NiAl₃ (nickel trialuminide) [No. 166] / EAM (force field) (remark: doubtful: it relaxed to a cell whose proportions differ from the given one's by over 8%) / mean atomic volume 15.3 A^3/atom
ZnSe (zinc monoselenide), +2% equibiaxial strain in (111), other strain components zero / GGA-PBE / elastic strain energy 7.623 meV per atom / avg. in-plane stress (+ = tension) 2.505 GPa
B₂NP [No. 156], strained +1.8% in shear between [112̄0] and [11̄00] / GFN1-xTB (tight binding) / elastic strain energy 1.587 meV per atom / shearing stress (τ) 3.145 GPa
TiWN2 [P-6m2] / GGA-PBEsol / density of electronic states g(E) within roughly 0.2 eV on either side of the Fermi level 0.228 states/eV per atom / ⟨v_F⟩ 2.388 10⁵ m/s / G_Hill 244.0 GPa / Hill-averaged Young's modulus 591.0 GPa / elastic constant C11 662.1 GPa / elastic constant C12 207.6 GPa
Lu2HfB6 [R-3m] / GGA-PBEsol / longitudinal wave velocity of the polycrystalline aggregate 6.874 km s⁻¹ / v_t (polycrystal) 4.488 km s⁻¹ / elastic-constant Debye temperature T_D 669.8 K
TaHf₂C₃ [No. 164] / r²SCAN / elastic constant C33 549.7 GPa / elastic constant C44 226.9 GPa / direction-averaged Drude plasma frequency 5.267 eV / ω_p (basal plane) 5.379 eV / bare c-axis plasma frequency ω_p,c 5.037 eV / directionally averaged resistivity–mean free path product 14.02 10⁻¹⁶ Ω m²
ordered Mg₀.₅Hg₀.₅Se [No. 115] / GGA-PBEsol / crystallographic density D_x 5.777 g/cm^3 / mean nearest-neighbor separation 2.594 angstrom / unit-cell edge length a 4.306 angstrom / unit-cell edge length c 5.933 angstrom / mean distance between the mercury site and the 4 closest atoms 2.659 angstrom
Al₃BN₂P₂ [No. 115], ε_[001] = +0.8%, uniaxial / GGA-PBEsol / theoretical energy gap 0.16 eV